At the r2SCAN level, Sr2LuBiO6 (P2_1/c, no. 14) shows a magnetic moment of 0.00 μB/atom.
At the HSE06 level, Ca6HfS8 (Fm-3m, no. 225) shows a magnetic moment of 0.00 μB/atom.
At the r2SCAN+rVV10 level, MgAl2SiN4 (Pmn2_1, no. 31) shows a magnetic moment of 0.00 μB/atom.
According to r2SCAN+rVV10, Cu2Al2Se3S (C2) has a magnetic moment of 0.00 μB/atom.
According to r2SCAN, YThCo4B4 (P4/mmm, no. 123) has a magnetic moment of 0.00 μB/atom.
According to r2SCAN, DyRu2B (P6_222, no. 180) (remark: 4f moments left out) has a magnetic moment of 0.00 μB/atom.
At the r2SCAN level, SrY2F8 (C2/m, no. 12) shows a magnetic moment of 0.00 μB/atom.
According to r2SCAN+rVV10, Y3ZrF (Pm-3m, no. 221) has a magnetic moment of 0.00 μB/atom.
According to r2SCAN, Sr2ScF7 (P2_1/c, no. 14) has a magnetic moment of 0.00 μB/atom.
According to r2SCAN, Hf2NbAl (P4/mmm, no. 123) has a magnetic moment of 0.00 μB/atom.
According to vdW-DF-cx, CaSn2As2 (R-3m, no. 166) has a magnetic moment of 0.00 μB/atom.
According to r2SCAN, Y5Mg4Ru4 (I4/m, no. 87) has a magnetic moment of 0.00 μB/atom.
According to r2SCAN+rVV10, Rh3Te4 (C2/m) has a magnetic moment of 0.00 μB/atom.
According to HSE06+D3, Sm(OH)2Cl (Pnma, no. 62) (remark: 4f moments left out) has a magnetic moment of 0.00 μB/atom.
At the r2SCAN level, Zr4Rh7Ge6 (Im-3m, no. 229) shows a magnetic moment of 0.00 μB/atom.
According to r2SCAN, Y2Fe12Co5 (R-3m, no. 166) has a magnetic moment of 2.09 μB/atom.
According to r2SCAN+rVV10, Ag2CuAsSe4 (I-4, no. 82) has a magnetic moment of 0.00 μB/atom.
At the r2SCANh level, RbCd4P3 (R-3m, no. 166) shows a magnetic moment of 0.00 μB/atom.
According to r2SCAN, MgCdTe2 (P-4m2) has a magnetic moment of 0.00 μB/atom.
At the r2SCAN+rVV10 level, HfZn (Pm-3m, no. 221) shows a magnetic moment of 0.00 μB/atom.
At the r2SCAN level, CaIn2 (P6_3/mmc, no. 194) shows a magnetic moment of 0.00 μB/atom.
According to optB86b-vdW, Y2InSn3 (Cmmm) has a magnetic moment of 0.00 μB/atom.
At the r2SCAN+rVV10 level, TlNbCl6 (C2/c, no. 15) shows a magnetic moment of 0.00 μB/atom.
According to r2SCAN, Ca2CoIn8 (P4/mmm, no. 123) has a magnetic moment of 0.00 μB/atom.
According to r2SCAN+U, Pr2CuFeO6 (P2_1/c, no. 14) (remark: 4f moments left out) has a magnetic moment of 0.30 μB/atom.
According to r2SCAN, CuHgSe2 (I-42d, no. 122) has a magnetic moment of 0.00 μB/atom.
According to r2SCAN, LiSrBi (Pnma) has a magnetic moment of 0.00 μB/atom.
At the r2SCAN level, Li2Ni7Ga3 (Fmmm, no. 69) shows a magnetic moment of 0.00 μB/atom.
At the r2SCAN level, Ta5Re3 (Im-3m) shows a magnetic moment of 0.00 μB/atom.
According to r2SCAN+rVV10, Ta2Se3 (P2_1/m, no. 11) has a magnetic moment of 0.00 μB/atom.
According to r2SCAN, Hf3PbN (Cmcm) has a magnetic moment of 0.00 μB/atom.
According to r2SCAN+rVV10, In2Se5 (C2/m) has a magnetic moment of 0.00 μB/atom.